Within DFT-LDA, cerium disilicide (I41/amd) (keeping the PuSi2 lattice) is found to have a density of states within about 0.2 eV of the Fermi energy of 1.422 states/eV per atom. Fe2ZnSn4 (R-3m) was studied in HISS (remark: not the ground state), where its net magnetic moment μ equals 0.71 Bohr magnetons per atom. TiMn4Al (F-43m) (-4.5% (111) biaxial strain) was studied in CHGNet 0.3.0 (machine-learned potential), where its elastic strain energy equals 43.33 meV per atom and its average in-plane normal stress (+ tensile, − compressive) equals -12.53 GPa. Within HSE06 hybrid DFT, Mo2Al3 (I4/mmm) (at 3 GPa) is found to have a density of states within about 0.2 eV of the Fermi energy of 0.308 states/eV per atom. Within DFT (PBEsol), ZnMgAsO4F (C2/c) is found to have a conduction-band effective mass of 0.35 m0. Within DFT-LDA, CsBe4As3 (P4/mmm) is found to have a c33 of 83.48 GPa, a c44 of 39.01 GPa, a Hill-averaged Poisson ratio of 0.207, an isotropic aggregate V_P of 4.814 km/s, an isotropic aggregate V_S of 2.927 km/s and an elastic Debye temperature θ_D of 369.2 K. Within DFT (PBEsol), Ca2USb2O10 (C2/m) is found to have a formation energy from the elements of -2.25 eV per atom. Ag2AuSn (P4/mmm) was studied in WC, where its density of states within about 0.2 eV of the Fermi energy equals 0.315 states/eV per atom and its Fermi-surface average of v_F equals 11.10 10⁵ m/s. Zr3CuN (Cmcm) was studied in r2SCAN meta-GGA, where its density of states within about 0.2 eV of the Fermi energy equals 0.650 states/eV per atom, its arithmetic mean of the Voigt and Reuss shear moduli equals 74.70 GPa, its aggregate Young's modulus Y (VRH) equals 192.7 GPa, its Hill-averaged Poisson ratio equals 0.290, its isotropic aggregate V_P equals 5.984 km/s and its isotropic aggregate V_S equals 3.257 km/s. Within DFT-LDA, In2AgP (Cmcm) (remark: doubtful: it includes the strain energy of another functional's geometry) is found to have a formation energy from the elements of 0.12 eV per atom. Within DFT (PBEsol), Ta3Al4 (I4/mmm) (keeping the Mo3Al4 lattice) is found to have a density of states within about 0.2 eV of the Fermi energy of 0.687 states/eV per atom. Na4AuI2Cl (P-1) was studied in r2SCAN meta-GGA, where its reciprocal of the direction-averaged inverse hole effective mass equals 1.046 m0.